Task: estimate the SevenNet-l3i5 (machine-learned potential) result for FePb3SeTe3 (R3m) (remark: not the ground state).
Answer: shear modulus (Hill average) 22.34 GPa, Young's modulus (Hill average) 55.55 GPa, elastic constant C11 60.72 GPa, elastic constant C12 12.39 GPa, elastic constant C13 30.44 GPa and elastic constant C33 61.15 GPa

Task: estimate the DFT-PBEsol result for SrSnCl6 (strontium tin chloride) (Fm-3m).
Answer: shear modulus (Hill average) 8.42 GPa, Young's modulus (Hill average) 22.71 GPa, elastic constant C11 65.50 GPa, elastic constant C12 4.71 GPa and elastic constant C44 2.14 GPa